Computed values

r2SCAN+SOC run on TiIrGe [Pnma, orthorhombic], r2SCAN structure, axes b < a < c finished: ballistic conductance per unit area across the (001) plane = 0.476 ×10¹⁵ S/m², ballistic conductance per unit area across the (100) plane = 0.341 ×10¹⁵ S/m², ballistic conductance per unit area across the (010) plane = 0.383 ×10¹⁵ S/m², ballistic conductance per unit area across the (110) plane = 0.361 ×10¹⁵ S/m², ballistic conductance per unit area across the (101) plane = 0.420 ×10¹⁵ S/m², ballistic conductance per unit area across the (011) plane = 0.422 ×10¹⁵ S/m²
LAK run on Li3Pb [Fm-3m, cubic], r2SCAN structure finished: ballistic conductance per unit area across the (001) plane = 0.578 ×10¹⁵ S/m², ballistic conductance per unit area across the (110) plane = 0.586 ×10¹⁵ S/m², ballistic conductance per unit area across the (111) plane = 0.592 ×10¹⁵ S/m²
RPBE run on Cu2As [P4/nmm, tetragonal] (remark: not checked against measurements) finished: ballistic conductance per unit area across the (001) plane = 0.623 ×10¹⁵ S/m², ballistic conductance per unit area across the (100) plane = 0.745 ×10¹⁵ S/m², ballistic conductance per unit area across the (110) plane = 0.743 ×10¹⁵ S/m², ballistic conductance per unit area across the (101) plane = 0.703 ×10¹⁵ S/m², ballistic conductance per unit area across the (111) plane = 0.724 ×10¹⁵ S/m², orientation-averaged ballistic conductance per unit area = 0.708 ×10¹⁵ S/m²
r2SCAN+SOC run on Lu6Ni2Sn [Immm, orthorhombic], r2SCAN structure, axes a < b < c finished: ballistic conductance per unit area across the (111) plane = 0.160 ×10¹⁵ S/m²
RPBE run on HfCo2Si2 [I4/mmm, tetragonal] (remark: not checked against measurements) finished: ballistic conductance per unit area across the (001) plane = 0.754 ×10¹⁵ S/m², ballistic conductance per unit area across the (100) plane = 0.502 ×10¹⁵ S/m², ballistic conductance per unit area across the (110) plane = 0.483 ×10¹⁵ S/m², ballistic conductance per unit area across the (101) plane = 0.538 ×10¹⁵ S/m², ballistic conductance per unit area across the (111) plane = 0.510 ×10¹⁵ S/m², orientation-averaged ballistic conductance per unit area = 0.592 ×10¹⁵ S/m²
r2SCAN run on Ni2ScAl [Fm-3m], r2SCAN structure finished: ballistic conductance per unit area across the (001) plane = 0.704 ×10¹⁵ S/m², ballistic conductance per unit area across the (110) plane = 0.839 ×10¹⁵ S/m², ballistic conductance per unit area across the (111) plane = 0.924 ×10¹⁵ S/m²
r2SCAN+SOC run on SrCu2Si2 [I4/mmm], r2SCAN structure finished: ballistic conductance per unit area across the (001) plane = 0.663 ×10¹⁵ S/m², ballistic conductance per unit area across the (100) plane = 0.567 ×10¹⁵ S/m², ballistic conductance per unit area across the (110) plane = 0.552 ×10¹⁵ S/m², ballistic conductance per unit area across the (101) plane = 0.586 ×10¹⁵ S/m², ballistic conductance per unit area across the (111) plane = 0.563 ×10¹⁵ S/m²
PBEsol run on Pt3Ga7 [Im-3m, cubic], r2SCAN structure finished: ballistic conductance per unit area across the (001) plane = 0.456 ×10¹⁵ S/m², ballistic conductance per unit area across the (110) plane = 0.427 ×10¹⁵ S/m², ballistic conductance per unit area across the (111) plane = 0.431 ×10¹⁵ S/m²
r2SCAN+SOC run on CaPtGa [Pnma, orthorhombic], r2SCAN structure, axes b < a < c finished: ballistic conductance per unit area across the (001) plane = 0.290 ×10¹⁵ S/m², ballistic conductance per unit area across the (100) plane = 0.395 ×10¹⁵ S/m², ballistic conductance per unit area across the (010) plane = 0.532 ×10¹⁵ S/m², ballistic conductance per unit area across the (110) plane = 0.522 ×10¹⁵ S/m², ballistic conductance per unit area across the (101) plane = 0.370 ×10¹⁵ S/m², ballistic conductance per unit area across the (011) plane = 0.478 ×10¹⁵ S/m²
HSE06 run on SrNi3Ge2 [P63/mmc], r2SCAN structure finished: ballistic conductance per unit area across the (0001) plane = 0.127 ×10¹⁵ S/m², ballistic conductance per unit area across the (10-10) plane = 0.724 ×10¹⁵ S/m², ballistic conductance per unit area across the (11-20) plane = 0.705 ×10¹⁵ S/m², ballistic conductance per unit area across the (10-11) plane = 0.704 ×10¹⁵ S/m²
r2SCAN run on LuNiB4 [Pbam], r2SCAN structure, axes c < a < b finished: ballistic conductance per unit area across the (111) plane = 0.540 ×10¹⁵ S/m²
r2SCAN+SOC run on Zr5SiSb3 [P63/mcm, hexagonal], r2SCAN structure finished: ballistic conductance per unit area across the (0001) plane = 0.315 ×10¹⁵ S/m², ballistic conductance per unit area across the (10-10) plane = 0.220 ×10¹⁵ S/m², ballistic conductance per unit area across the (11-20) plane = 0.220 ×10¹⁵ S/m², ballistic conductance per unit area across the (10-11) plane = 0.281 ×10¹⁵ S/m²
PBEsol run on Li4Sr3Sb4 [Immm], r2SCAN structure, axes a < b < c (remark: without dispersion, so weakly bound layers or chains may lie too far apart) finished: ballistic conductance per unit area across the (001) plane = 0.0344 ×10¹⁵ S/m², ballistic conductance per unit area across the (100) plane = 0.0791 ×10¹⁵ S/m², ballistic conductance per unit area across the (010) plane = 0.119 ×10¹⁵ S/m², ballistic conductance per unit area across the (110) plane = 0.0983 ×10¹⁵ S/m², ballistic conductance per unit area across the (101) plane = 0.0772 ×10¹⁵ S/m², ballistic conductance per unit area across the (011) plane = 0.109 ×10¹⁵ S/m²
r2SCAN run on Hf3AlN [Cmcm], r2SCAN structure, axes a < c < b finished: ballistic conductance per unit area across the (111) plane = 0.672 ×10¹⁵ S/m²
r2SCAN run on La4CoCd [F-43m, cubic], r2SCAN structure finished: ballistic conductance per unit area across the (001) plane = 0.170 ×10¹⁵ S/m², ballistic conductance per unit area across the (110) plane = 0.168 ×10¹⁵ S/m², ballistic conductance per unit area across the (111) plane = 0.170 ×10¹⁵ S/m²
LAK run on C14 HfAl2 [P63/mmc, hexagonal], r2SCAN structure finished: ballistic conductance per unit area across the (0001) plane = 0.183 ×10¹⁵ S/m², ballistic conductance per unit area across the (10-10) plane = 0.181 ×10¹⁵ S/m², ballistic conductance per unit area across the (11-20) plane = 0.184 ×10¹⁵ S/m², ballistic conductance per unit area across the (10-11) plane = 0.187 ×10¹⁵ S/m²
r2SCAN+SOC run on TaIr [Pmma, orthorhombic], r2SCAN structure, axes b < c < a finished: ballistic conductance per unit area across the (111) plane = 0.938 ×10¹⁵ S/m²
r2SCAN run on LiPd2Tl [I4/mmm, tetragonal], r2SCAN structure finished: ballistic conductance per unit area across the (001) plane = 0.836 ×10¹⁵ S/m², ballistic conductance per unit area across the (100) plane = 0.456 ×10¹⁵ S/m², ballistic conductance per unit area across the (110) plane = 0.523 ×10¹⁵ S/m², ballistic conductance per unit area across the (101) plane = 0.578 ×10¹⁵ S/m², ballistic conductance per unit area across the (111) plane = 0.552 ×10¹⁵ S/m²
r2SCAN+SOC run on BaIrIn2 [Cmcm, orthorhombic], r2SCAN structure, axes a < c < b finished: ballistic conductance per unit area across the (111) plane = 0.371 ×10¹⁵ S/m²
r2SCAN+SOC run on Y2Ni2Ga [Immm, orthorhombic], r2SCAN structure, axes a < b < c finished: ballistic conductance per unit area across the (001) plane = 0.505 ×10¹⁵ S/m², ballistic conductance per unit area across the (100) plane = 0.596 ×10¹⁵ S/m², ballistic conductance per unit area across the (010) plane = 0.337 ×10¹⁵ S/m², ballistic conductance per unit area across the (110) plane = 0.541 ×10¹⁵ S/m², ballistic conductance per unit area across the (101) plane = 0.614 ×10¹⁵ S/m², ballistic conductance per unit area across the (011) plane = 0.398 ×10¹⁵ S/m²
r2SCAN run on IrGe [Pnma], r2SCAN structure, axes b < a < c finished: ballistic conductance per unit area across the (111) plane = 0.747 ×10¹⁵ S/m²
HSE06 run on YPd2In [Fm-3m], r2SCAN structure (remark: the lattice has imaginary phonons at 295 K in one or more functionals) finished: ballistic conductance per unit area across the (001) plane = 0.680 ×10¹⁵ S/m², ballistic conductance per unit area across the (110) plane = 0.720 ×10¹⁵ S/m², ballistic conductance per unit area across the (111) plane = 0.759 ×10¹⁵ S/m²
r2SCAN run on TaPd2 [Immm, orthorhombic] (remark: not checked against measurements) finished: ballistic conductance per unit area across the (001) plane = 0.496 ×10¹⁵ S/m², ballistic conductance per unit area across the (100) plane = 0.921 ×10¹⁵ S/m², ballistic conductance per unit area across the (010) plane = 0.892 ×10¹⁵ S/m², ballistic conductance per unit area across the (110) plane = 0.905 ×10¹⁵ S/m², ballistic conductance per unit area across the (101) plane = 0.906 ×10¹⁵ S/m², ballistic conductance per unit area across the (011) plane = 0.839 ×10¹⁵ S/m²
LAK run on C14 Laves phase Mg2Cu3Si, r2SCAN structure finished: ballistic conductance per unit area across the (0001) plane = 0.655 ×10¹⁵ S/m², ballistic conductance per unit area across the (10-10) plane = 0.397 ×10¹⁵ S/m², ballistic conductance per unit area across the (11-20) plane = 0.415 ×10¹⁵ S/m², ballistic conductance per unit area across the (10-11) plane = 0.485 ×10¹⁵ S/m²